Computed values

BaSrCdAs2 in Cmc2_1 was studied in HSEsol, where its electron effective mass equals 0.13 m_e. The (001) surface of Sr3GeO in Pnma (14.1 Å film) was studied in DFT-PBEsol, where its ionization potential equals 1.85 eV. Within LDA (VWN), WAlGe in I4mm (remark: doubtful: it includes the strain energy of another functional's geometry) is found to have an energy of mixing from WGe2 and WAl2 in the I4/mmm structure of -97.69 meV/atom. A (11-20)-oriented slab of platinum monoboride (PtB) (approximately 9 Å thick) was studied in DFT-HSE06 (remark: doubtful), where its work function equals 5.14 eV. LuPd4 in I4/m was studied in r2SCAN+SOC, where its theoretical band gap equals 0.00 eV. Cadmium replacing palladium (site 2 of 2) in TiPd3 in I4/mmm (1 in every 24 substituted) was studied in DFT-r2SCAN, where its density of states within about 0.4 eV of the Fermi level equals 0.491 states/eV per atom. Within DFT-r2SCAN, a neutral oxygen monovacancy in Sc2NO in R-3m (28-site supercell) is found to have a density of states within about 0.4 eV of the Fermi level of 0.276 states/eV per atom. Within r2SCAN+rVV10, Hg substituting for Zn (site 1 of 2) in CdZn4O5 in I-4m2 (1 in 20) is found to have a substitution energy of 2.96 eV.